With rev-vdW-DF2, we obtain for the reaction Al(C2H5)3* → Al(C2H5)2* + C2H5* on Al-terminated RuAl(100) precovered with 15.8 O per nm² (1.07 nm² cell) (remark: this method missed its lab check on clean surfaces' barriers; the surface itself rearranges; an adsorbed state may be short-lived; it may split as it lands; may include a further rebuilding of the surface) a reaction barrier measured from the adsorbed reactant of 0.11 eV.

Calculations on a sulfur atom occupying a silicon lattice site in zinc-blende SiGe (F-43m) (chemically ordered alloy, most stable configuration at every charge state) with HSE06 (remark: not checked against measurements) yield a CTL (+1/0) referenced to the valence band edge, cell volume changed hydrostatically by -1.5% of 0.750 eV, a CTL (+1/0) referenced to the valence band edge, cell volume changed hydrostatically by +1.5% of 0.750 eV, a CTL (+1/0) referenced to the valence band edge, -2% in-plane biaxial strain on (001) of 0.630 eV, a CTL (+1/0) referenced to the valence band edge, +2% in-plane biaxial strain on (001) of 0.558 eV, an ε(+1/0) − E_VBM under [110] uniaxial stress at -1% strain of 0.676 eV and an ε(+1/0) − E_VBM under [110] uniaxial stress at +1% strain of 0.705 eV.

With LDA + Kubo-Greenwood on PBEsol geometries, we obtain for O atoms randomly occupying interstitial sites in iridium (Fm-3m) (mean over directions with stationary atoms, 12.0 defects for every 100 sites of the host lattice) (remark: not checked against measurements) a ρ0 of 59.1 μΩ cm and a concentration-normalised residual resistivity of the defects of 4.9 μΩ cm per % of sites.

Calculations on the gas-phase reaction RuCp(allyl)(CO) + NH3 → RuCp(NH2)(CO) + propene with PBE0-D3(BJ) (remark: not checked against measurements) yield a ΔH_298K for the reaction of 96.9 kJ mol⁻¹ and a reaction entropy ΔSr (298 K, 1 bar) of 44 J/(mol K).

With r2SCAN+rVV10, we obtain for a full inhibitor layer of 1,3-dimethylimidazol-2-ylidene (bound by IMe → C5H7N2* + ½ H2) on bare TiN(100) slab (surface cell area 1.78 nm², 3.4 molecules nm⁻²) (remark: this method missed its lab check on layers' densities and losses) an average ΔE of reaction per molecule of -1.57 eV and an adsorption reaction energy of the weakest-bound molecule in the layer (negative = exothermic) of -1.47 eV.

With PBEsol, we obtain for Ce-substituted Pca2₁ Hf0.5Zr0.5O2, 12.5% of cation sites ((001)-oriented film, ε = 0% (biaxial), one Hf14Zr14Ce4O64 special quasirandom structure, monodomain, x1 along the long cell axis, x3 along P referenced to fluorite) (remark: not checked against measurements) an elastic stiffness C44 of 79 GPa, an elastic stiffness C55 of 77 GPa and an elastic stiffness C66 of 111 GPa.

With rev-vdW-DF2, we obtain for CH2CHC on Ni(111) a d(C_ads–Ni_surf), shortest of 1.84 Å, a d_max(C-C) within the adsorbate of 1.47 Å and an adsorbate C–H bond length of 1.10 Å.

Calculations on titanium at the Σ7 (111) twist boundary in face-centered cubic copper (one solute per 1.16 nm² of boundary area) with r2SCAN (remark: this method missed its lab check) yield a ΔE_seg for the most stable segregation site, bulk Cu substitutional reference (negative = attractive) of -0.22 eV.

Calculations on the reaction Ni(hfac)2* → Ni vacancy + Ni(hfac)2(g) at a top Ni atom (originally bonded to 5 Cl) on NiCl2 (10-14) (1.44 nm^2 surface supercell) with HSE06-D3(BJ)//r2SCAN+rVV10 (remark: not checked against measurements; a structure isn't fully relaxed; another spin state is close in energy; crowded by its periodic images) yield a desorption energy (E_des) of the etch product of 1.91 eV.

Calculations on the etch step (*Si)(*SiH)2SiH + HF(g) → (*SiH)2SiHF + *SiH (HF breaking the Si-Si back bond) on (110) surface of silicon with every outermost atom terminated by a single hydrogen atom (supercell cross-section 1.25 nm²) with transition-state theory on r2SCAN+rVV10 (remark: this method missed its lab check on barriers) yield a log10 of the reaction rate per free site in s⁻¹ from the gas phase at 1 Torr and 25 °C of -24.7, a log10 of the reaction rate per free site in s⁻¹ from the gas phase at 1 Torr and 250 °C of -12.6, a log10 of the reaction rate per free site in s⁻¹ from the gas phase at 1 Torr and 600 °C of -6.2 and a log10(k/s⁻¹) for barrier crossing from the adsorbed state at 25 °C of -18.4.

Calculations on O on Se's site in free-standing monolayer WSe2 (2H) under 2% biaxial compression with r2SCAN+rVV10 (remark: not checked against measurements) yield a zero-charge defect formation energy, reservoirs O2 gas and elemental solid Se of -2.11 eV.

Calculations on CH3C(O)CHCCH adsorbed on Al/Ir-terminated IrAl(110) with rev-vdW-DF2 yield a d(C_ads–Ir_surf), shortest of 2.09 Å, a d(C_ads–Al_surf), shortest of 2.27 Å, a d(O_ads–Al_surf), shortest of 1.96 Å, a d(O_ads–Ir_surf), shortest of 2.19 Å, a d_max(C-C) within the adsorbate of 1.49 Å and an adsorbate C–O bond length of 1.37 Å.

Calculations on acetic acid adsorbed on bare cubic TaN(100), distorted (coverage 0.65 per nm², intact) with r2SCAN+rVV10 (remark: this method missed its lab check; the thin slab distorts; the surface is metastable, as it has a lower form; at best metastable, as a reacted form is lower in r2SCAN+rVV10) yield an adsorption energy (negative if bound) of -2.01 eV.

Calculations on the reaction N-H* + AlMe2(OiPr) → N-AlMe2* + iPrOH (first ligand exchange) on NH2/NH-terminated β-Si3N4(0001) (6.0 and 6.0 nm⁻², respectively) (slab area 1.50 nm² per cell) with transition-state theory on RPBE//r2SCAN+rVV10 (remark: r2SCAN+rVV10 missed its lab check on barriers; the products lie above the transition state) yield a log10(k/s⁻¹) from the adsorbed state at 100 °C of 1.3, a log10(k/s⁻¹) from the adsorbed state at 200 °C of 3.7, a log10(k/s⁻¹) from the adsorbed state at 300 °C of 5.3 and a log10(k/s⁻¹) from the adsorbed state at 400 °C of 6.4.

Calculations on Hf0.5Zr0.5O2:Y (Pca2₁, 6.25% cation-site substitution, 1.56% of O sites vacant for charge balance) ((001) epitaxial film, 0% biaxial strain, alloy modeled by one Hf15Zr15Y2O63 SQS) with r2SCAN+rVV10 yield a cell volume normalized per cation site of 33.86 Å^3, a mean polar off-site displacement of the anion sublattice from fluorite of 0.271 Å and a mean of the two in-plane normal stresses (positive in tension) of 0.0 GPa.

Calculations on an In atom (bonded to 6 O; 2.81 Å from the defect) at an O vacancy holding two H (charge 0; as two H on metals; the missing O was bonded to 1 In and 2 Ga; nearest metals Ga at 1.9 Å, Ga at 2.0 Å, In at 2.3 Å, In at 3.2 Å and Ga at 3.2 Å) in amorphous In-Ga oxide (In:Ga = 3:1) with HSE06 on r2SCAN geometries (remark: such values missed their lab check, which had only other elements; a learned potential made the glass) yield a ¹¹⁵In NMR quadrupolar coupling parameter C_Q of -324 MHz.

With scalar-relativistic ωB97M-V, we obtain for the isolated neutral S–Au diatomic system (lowest-energy state found, classical scattering from the repulsive branch, as a function of c.m. collision energy) (remark: not checked against measurements) a σm at 100 eV of 4.08 Å², a σm at 300 eV of 2.60 Å², a σm at 1000 eV of 1.42 Å² and a σm at 3000 eV of 0.722 Å².

With RPBE, we obtain for a dangling bond of N3≡Si• type near the Si3N4 interface with both polar faces of GaN (5.1 Å into the amorphous Si3N4 from interface 2, the N face, (000-1), of GaN against Si3N4, total charge 0, reaction: Si-H + H′2 → Si-H′ + HH′) (remark: one path at one site in one model; not checked against measurements) an IS energy vs. isolated neutral passivated site + H2(g) of 0.84 eV and an EFS relative to isolated neutral passivated site + H2(g) of 0.84 eV.

Calculations on the second transition state in the aqueous cleavage of the Si-O bond of Si(OH)3-OGe(OH)3 (a cluster model of SiGe's oxide) by water (3 further explicit waters, in pure water, associative path; at this point: 2 H transfers) with ωB97M-V/SMD//B3LYP-D4 yield a Wiberg bond index (WBI) for the Si-O bond to the departing group of 0.64, an IAO net charge q(Si) of the central atom of 1.86 e and an IAO-derived partial atomic charge on the O being displaced of -0.98 e.

With RPBE//rev-vdW-DF2, we obtain for the CHC/NiSi(010) adlayer (Ni/Si-terminated substrate, axes b < a < c) (cell cross-section 1.16 nm^2) (remark: not checked against measurements; the surface itself rearranges; at best metastable in rev-vdW-DF2; may be far too high, as forms that rebuild the surface were set aside) a mean energy of formation per adsorbate from CH4(g) and H2(g) at 12.1 per nm² of 4.72 eV.

Calculations on the reaction C4H12NSi* + H2O → C4H13NOSi + H* at a full inhibitor layer of bis(dimethylamino)dimethylsilane (bound by SiMe2(NMe2)2 → SiC4H12N* + C2H6N*; 1.3 per nm²) on bare W(110) (1.48 nm² cell) with r2SCAN+rVV10 (remark: this method missed its lab check on layers' densities and losses) yield a ΔE‡ (from the adsorbed state) of 0.28 eV, a ΔE‡ relative to the separated reactants of -0.08 eV, a largest Ea from a path minimum of 0.71 eV, a reaction energy from the separated reactants to the adsorbed products of -1.02 eV, an E(separated products) − E(separated reactants) of 0.48 eV and an energy cost of desorbing the volatile by-product of 1.50 eV.

With LAK on r2SCAN geometries, we obtain for an In atom (bonded to 5 O; 3.45 Å from the defect) at an O vacancy holding two H (charge 0; as two H on metals; the missing O was bonded to 3 In; nearest metals In at 1.7 Å, In at 2.3 Å, In at 2.3 Å, In at 3.1 Å and In at 3.6 Å) in amorphous In-Ga-Zn oxide (In:Ga:Zn = 10:1:1) (remark: such values missed their lab check, which had only other elements; a learned potential made the glass) a ¹¹⁵In NMR quadrupolar coupling parameter C_Q of -251 MHz.

With HSE06-D3(BJ) on r2SCAN+rVV10 geometries, we obtain for a 5-layer stack of BN in Ab Bc Ca Bc Ca stacking (stacking sequence read from the bottom up, capital letters denote anions) (remark: not checked against measurements) an electrostatic potential of the top vacuum region relative to the bottom one of 227.5 mV and a P_2D (out of plane, positive upward) of 2.014 pC/m.

With HSE06 on r2SCAN+rVV10 geometries, we obtain for a vacuum-separated Hf0.5Zr0.5O2 (110) slab containing 8 cation planes and constructed from the tetragonal structure (space group P42/nmc) (3.6 × 3.6 × 5.2 Å cell setting, Hf/Zr ordered in alternate layers, 2 O removed per 26 Å² of each surface and 2 F added per atom removed) (remark: not checked against measurements; it may have no barrier to the lower form; only metastable; the k-mesh can miss a band edge) a surface ionization potential on the side where the vacuum level lies higher of 8.81 eV, a lower of the two faces' vacuum levels minus the valence band edge energy of 8.73 eV, an E_vac − E_CBM at the surface with the higher vacuum level of 3.02 eV, an electron affinity relative to the lower of the film's two vacuum levels of 2.94 eV and a computed energy band gap (counting any surface states) of 5.80 eV.